Simulation summary

body-centered cubic tantalum was studied in AM05, where its DOS near EF (about ±0.2 eV) equals 1.280 states/eV per atom, its average electron speed at the Fermi level equals 6.231 10⁵ m/s, its Voigt–Reuss–Hill shear modulus equals 74.37 GPa, its E_Hill equals 199.8 GPa, its elastic constant C11 equals 299.4 GPa and its elastic constant C12 equals 169.1 GPa. In experiments on it, the shear modulus is 69.2 GPa (bcc), the Young's modulus is 186 GPa (wire), the C11 is 260.2 GPa (bcc, 298 K) and the C12 is 161 GPa (single crystal, 300 K).
Within GGA-PBE, La2RuAlO6 (Fm-3m) is found to have a DOS near EF (about ±0.2 eV) of 0.418 states/eV per atom.